Computed values

DFT-r2SCAN predicts that Li2ScIn2 (R-3m) has a shear modulus of 18 GPa and a Young's modulus of 47 GPa. DFT-r2SCAN predicts that lanthanum stannate pyrochlore has a reflectance at 58.4 nm by TDDFT of 4.9 %, a reflectance at 30.4 nm by TDDFT of 1.24 %, a depth of absorption at 58.4 nm by TDDFT of 10.1 nm and a depth of absorption at 30.4 nm by TDDFT of 17.9 nm. r²SCAN+rVV10 gives C6H6ON2S2 (P21) a depth of the self-trapped hole's level of 0.56 eV and a hole self-trapping energy of 0.228 eV. DFT-r2SCAN predicts that CdAlSbS (Pna21) has a shear modulus of 22 GPa and a Young's modulus of 59 GPa. DFT-r2SCAN predicts that the (10-14) surface of ZnScGaO4 (R3m) (remark: may be polar) has a surface energy of 1.5 J/m2. DFT-r2SCAN gives ScZrN2 (P4/mmm) a density of 5.83 g/cm³, an energy above competing phases of -7 meV/atom, a cohesive energy of 6.92 eV/atom and a states at Fermi level of 0.21 per eV per atom. DFT-r2SCAN gives the B2 MgAg (211) surface (Pm-3m) a surface energy of 1.1 J/m2. r²SCAN+rVV10 predicts that LuNiO3 (Pnma) has a theoretical least direct gap of 0.36 eV and a theoretical band gap with spin-orbit coupling of 0.24 eV.